W2SO5 (P4mm) by PET-OMAD-S (machine-learned potential) (remark: doubtful: the cell and its end members may not have kept one structure) => energy of mixing ΔE_mix (reference states: WO3 and WS3, both in space group P4/nmm) 36.89 meV per atom